Simulation summary

an optimally tuned hybrid (PBE-based) predicts that LaScTeSe2 (Pnma) has a tuned amount of Fock exchange in the short range of 32.0 % and a spread of the WF selected for tuning of 3.47 Å².
an optimally tuned hybrid (PBE-based) gives LuBr3 (R-3, no. 148) a tuned amount of Fock exchange in the short range of 45.4 % and a spread of the WF selected for tuning of 1.76 Å².
an optimally tuned hybrid (PBE-based) predicts that elpasolite K2LiInF6 has a tuned amount of Fock exchange in the short range of 42.4 % and a spread of the WF selected for tuning of 0.66 Å².
an optimally tuned hybrid (PBE-based) predicts that HgPtF6 (R-3) has a tuned amount of Fock exchange in the short range of 36.3 % and a spread of the WF selected for tuning of 3.36 Å².
an optimally tuned hybrid (PBE-based) predicts that CsAg3TiS4 (P-43m, no. 215) has a tuned amount of Fock exchange in the short range of 24.8 % and a spread of the WF selected for tuning of 2.69 Å².
an optimally tuned hybrid (PBE-based) gives InP a tuned amount of Fock exchange in the short range of 21.7 % and a spread of the WF selected for tuning of 3.44 Å².
an optimally tuned hybrid (PBE-based) gives Cd3ZnS4 (P-43m) a tuned amount of Fock exchange in the short range of 29.8 % and a spread of the WF selected for tuning of 2.79 Å².
an optimally tuned hybrid (PBE-based) predicts that BiCdO2I (Amm2, no. 38) has a tuned amount of Fock exchange in the short range of 37.2 % and a spread of the WF selected for tuning of 2.81 Å².
an optimally tuned hybrid (PBE-based) predicts that RbLaHf2O6 (P4/mmm, no. 123) has a tuned amount of Fock exchange in the short range of 27.0 % and a spread of the WF selected for tuning of 1.40 Å².
an optimally tuned hybrid (PBE-based) predicts that AgAuSe (Cmcm) has a tuned amount of Fock exchange in the short range of 24.9 % and a spread of the WF selected for tuning of 2.93 Å².
an optimally tuned hybrid (PBE-based) gives NaCa2LaS4 (Cmmm, no. 65) a tuned amount of Fock exchange in the short range of 35.3 % and a spread of the WF selected for tuning of 2.35 Å².
an optimally tuned hybrid (PBE-based) gives K4WO4Te (Pm, no. 6) a tuned amount of Fock exchange in the short range of 41.9 % and a spread of the WF selected for tuning of 3.32 Å².
an optimally tuned hybrid (PBE-based) predicts that OsSi3P3H (Cmc21, no. 36) has a tuned amount of Fock exchange in the short range of 9.9 % and a spread of the WF selected for tuning of 2.47 Å².
an optimally tuned hybrid (PBE-based) gives Ba2OTe (P4/nmm, no. 129) a tuned amount of Fock exchange in the short range of 41.3 % and a spread of the WF selected for tuning of 3.46 Å².
an optimally tuned hybrid (PBE-based) predicts that KNa2BiF6 (Pmn21, no. 31) has a tuned amount of Fock exchange in the short range of 40.8 % and a spread of the WF selected for tuning of 0.63 Å².
an optimally tuned hybrid (PBE-based) gives SrTi2O5 (Pmmn) a tuned amount of Fock exchange in the short range of 25.4 % and a spread of the WF selected for tuning of 1.07 Å².